Calculated properties

ZnTeO3 (Pbca), temperature: 300 by Boltzmann equation in PET-OMat, on a structure that the potential relaxed and DFT didn't -> fractional contribution of the wave-like channel to κph at T = 300 K from the BTE using a machine-learning potential (MLP) 36.54 %, four-phonon scattering fraction for heat-carrying phonons at 300 K (BTE, MLIP) 15.9 %, Λ at κ_cum/κL = 0.5 (MLP-based phonon BTE, 300 K) 7.5 nm, κ_lat (a axis, 300 K, MLIP-BTE) 0.76 W/m-K, κL along b at 300 K (BTE, MLIP) 1.10 W/m-K, c-axis lattice thermal conductivity at 300 K from the Boltzmann transport equation with a machine-learned potential 1.18 W/m-K
Cu2SbTeSe2 (Imm2), (100) surface by r2SCAN meta-GGA -> γ_surf 0.12 J m⁻²
Fe4Co4Al5Si3 (P-43m) by r2SCAN meta-GGA -> resistivity–mean free path product 24.2 10⁻¹⁶ Ω m², product of bulk resistivity and mean free path along the most favourable axis 24.2 10⁻¹⁶ Ω m², ρλ figure of merit along the least favorable axis 24.2 10⁻¹⁶ Ω m², current spin polarization P (majority minus minority) 0.00 %
Ta3N4 (I-4m2, #119) by r2SCAN+rVV10, for the best-conducting or the mean polarisation (remark: above a zero of ε1 at 1.28 eV that is too damped to count) -> lowest plasmon resonance energy (max-conductivity or avg. polarization) 15.98 eV